A Ta-for-vanadium substitution (Ta_V) (6-fold site) in trigonal Mo2V2STe7 [P3m1, #156] (1/6 substitution) was studied in rVV10, where its near-Fermi-level density of states (DOS, window half-width ≈ 0.4 eV) equals 0.461 states/eV per atom, its spin polarization near the Fermi level equals 3.65 %, its net μ_spin per cell equals 5.837 μB and its maximum local spin moment equals 1.185 μB.
Within vdW-DF-cx, a neutral Ir vacancy (VIr) (12-fold site) in tetragonal Y2HfIr3 [P4/mmm, #123] (24-atom cell, chemical potentials of the pure elements) (remark: doubtful: it includes the strain energy of another functional's geometry) is found to have an E_form of 1.59 eV.
orthorhombic Zn2SnO4 [Cmmm, #65] was studied in SevenNet-0 (machine-learned potential), where its mean atomic volume equals 12.2 Å³ per atom.
A La-for-Ba substitution (LaBa) in monoclinic BaCuSi2P3 [P21/m, #11] (1/6 substitution) was studied in DFT (r2SCAN), where its length of lattice vector a equals 4.524 Å, its lattice parameter b equals 10.14 Å, its c-axis length equals 6.873 Å, its average distance from the dopant site to its 9 nearest neighbors equals 3.301 Å and its volume change per atom equals -2.899 %.
Within DFT (r2SCAN), tetragonal IrIn2 (101) [I4/mcm, #140] (film thickness 4.3 Å) is found to have an average nearest-neighbor distance of 2.648 Å, a separation of the film's two opposite outermost atomic planes of 2.620 Å and a minimum atomic pair distance r_min of 2.598 Å.
monoclinic Sc4AsTe2Se2 [C2/m, #12] was studied in r2SCAN+SOC, where its formation enthalpy equals -1.59 eV per atom.
A Cd-for-Ru substitution (CdRu) in cubic Ru3Sn7 [Im-3m, #229] (1/12 substitution) was studied in hybrid DFT (HSE06) (remark: doubtful: it includes the strain energy of another functional's geometry), where its substitution energy equals 1.15 eV.
Within DFT (LDA), tetragonal HfTaMn2 [P4/mmm, #123] is found to have a net magnetization of 0.00 μB per atom.